Simulation summary

According to r2SCAN+D3(BJ), BaSrMgH6 (barium strontium magnesium hydride) in P3m1 has an onset of strong absorption (10 per μm) of 4.079 eV, a reflectance at 589 nm of 13.85 %, a refractive index at 589 nm of 2.185, an extinction coefficient at 589 nm of 0.000, a refractive index at 193 nm of 1.926 and an extinction coefficient at 193 nm of 1.605.
According to DFT (r2SCAN), Ag3Sc2AlO6 (silver scandium aluminum oxide) in C2/m has an onset of strong absorption (10 per μm) of 3.230 eV, a reflectance at 589 nm of 18.25 %, a refractive index at 589 nm of 2.492, an extinction coefficient at 589 nm of 0.000, a refractive index at 193 nm of 1.401 and an extinction coefficient at 193 nm of 0.993.
According to DFT-PBEsol, O8SSeTe2 in Cm has an onset of strong absorption (10 per μm) of 3.102 eV, a reflectance at 589 nm of 17.53 %, a refractive index at 589 nm of 2.441, an extinction coefficient at 589 nm of 0.000, a refractive index at 193 nm of 1.873 and an extinction coefficient at 193 nm of 1.186.
According to optB88-vdW, NaSSbSe in P2/m has an onset of strong absorption (10 per μm) of 1.940 eV, a reflectance at 589 nm of 44.19 %, a refractive index at 589 nm of 4.828, an extinction coefficient at 589 nm of 0.796, a refractive index at 193 nm of 0.819 and an extinction coefficient at 193 nm of 1.210.
According to HSE12, copper zinc germanium selenide in Fmm2 has an onset of strong absorption (10 per μm) of 1.832 eV, a reflectance at 589 nm of 29.99 %, a refractive index at 589 nm of 3.311, an extinction coefficient at 589 nm of 0.578, a refractive index at 193 nm of 2.463 and an extinction coefficient at 193 nm of 1.619.
At the DFT (r2SCAN) level, Rb10CuAuO4Te2 in I4/mmm shows an onset of strong absorption (10 per μm) of 2.836 eV, a reflectance at 589 nm of 11.63 %, a refractive index at 589 nm of 2.034, an extinction coefficient at 589 nm of 0.039, a refractive index at 193 nm of 1.412 and an extinction coefficient at 193 nm of 1.119.
At the DFT-PBEsol level, CsRb2Au3Sb2 (cesium rubidium gold antimonide) in C2/m shows an onset of strong absorption (10 per μm) of 1.674 eV, a reflectance at 589 nm of 43.73 %, a refractive index at 589 nm of 3.977, an extinction coefficient at 589 nm of 1.872, a refractive index at 193 nm of 1.179 and an extinction coefficient at 193 nm of 1.380.
At the r2SCAN+rVV10 level, PdPtSi2S6 in Cm shows an onset of strong absorption (10 per μm) of 2.425 eV, a reflectance at 589 nm of 28.35 %, a refractive index at 589 nm of 3.257, an extinction coefficient at 589 nm of 0.248, a refractive index at 193 nm of 2.533 and an extinction coefficient at 193 nm of 1.720.